DFT results

A neutral Hf monovacancy (next to 4 Hf and 12 Mn) in Hf$_3$Mn$_8$Al intermetallic in P3m1 (36-atom cell) was studied in PBEsol+DMFT, where its largest screened d-shell local moment in the paramagnetic phase equals 0.685 μ_B and its max. d-shell μ$_{inst}$ equals 2.156 μ_B.
Within PBEsol+DMFT, MoSi$_2$C$_3$ in P6$_3$mc is found to have a largest screened d-shell local moment in the paramagnetic phase of 0.135 μ_B and a max. d-shell μ$_{inst}$ of 1.745 μ_B.
Ta3MoSi2 in Fmm2 was studied in PBEsol+DMFT, where its largest screened d-shell local moment in the paramagnetic phase equals 0.146 μ_B, its max. d-shell μ$_{inst}$ equals 1.757 μ_B and its effective mass enhancement equals 1.041.
The (110) surface of CoPt2Pd2 in I4/mmm (7.6 Å film) was studied in PBEsol+DMFT, where its largest screened d-shell local moment in the paramagnetic phase equals 1.833 μ_B and its max. d-shell μ$_{inst}$ equals 2.019 μ_B.